First-principles data

When trigonal Ga$_2$Sb$_4$N$_3$P$_3$ in P3m1 is calculated with HSE06 hybrid DFT, the formation energy is 0.34 eV/atom. We ran DFT-LDA on trigonal intermetallic NiAgSn$_6$ in P$\bar{3}$ and found that its density of states within about 0.4 eV of the Fermi level is 0.456 states/eV per atom. When tetragonal manganese palladium silicide (MnPd$_5$Si) in P4/mmm is calculated with MS1, the magnetic moment is 0.59 μB/atom. When rhombohedral barium vanadium chloride (BaVCl$_6$) in R$\bar{3}$ (ferromagnetic alignment) is calculated with r2SCAN meta-GGA, the magnetic moment is 0.12 μB/atom.